formula & space group & case & theory & remark & isotropic ¹⁷O HFCC [MHz] & anisotropic ¹⁷O hyperfine coupling constant b (A∥ = a + 2b) [MHz] \\
\hline
quartz (O$_{2}$Si) & P3$_{2}$21 & V$_{\mathrm{O}}$-C$_{\mathrm{Si}}$ pair, charge -1, spin 1/2, about C1 symmetry, nucleus: O with 1 C at 1.35 Å and 1 Si at 1.69 Å, 1.35 Å from the atom with the most spin & r²SCAN on HSE06 geometries & in a test radical the isotropic part was over 25% off the all-electron value & -38.8 & -17.9 \\